Simulation summary

Formula & Symmetry & System & Theory & Frequency below which heat is carried in 100 nm grains (50%) [cm-1] & Frequency below which heat is carried in 100 nm grains (90%) [cm-1] \\
\hline
Y3ScO6 & Cmc21 & at 300 K & DFT (r2SCAN) & 78 & 240 \\